Computed values

cesium auride [No. 221], -2.25% uniaxial strain along [111], other dimensions held by PET-OMAD-S (machine-learned potential) → energy relative to the unstrained structure 1.834 meV/atom, uniaxial stress σ (positive in tension) -0.755 GPa
Ge5Si [No. 44], +1.5% biaxial strain in the (001) plane, other dimensions held by GFN1-xTB (tight binding) → energy relative to the unstrained structure 5.158 meV/atom, mean biaxial stress (tension positive) 2.208 GPa
α-silicon nitride [No. 159], +1% biaxial strain in the (0001) plane, other dimensions held by PET-OMat-S (machine-learned potential) → energy relative to the unstrained structure 3.294 meV/atom, mean biaxial stress (tension positive) 5.003 GPa
naquite (iron monosilicide), +1.6% uniaxial strain along [001] by PBE → energy relative to the unstrained structure 2.578 meV/atom, uniaxial stress σ (positive in tension) 4.710 GPa